r2SCAN+rVV10 run on MgAl2SiN4(010) surface (Pmn2_1, no. 31) finished: ionisation potential from a semi-local functional = 5.96 eV, semilocal EA = 1.08 eV